Calculated properties

r²SCAN+D3(BJ) predicts that Al2CS (110) in I-42d (10.6 Å film) (remark: doubtful: it includes the strain energy of another functional's geometry) has a surface energy σ of 1.81 J/m^2.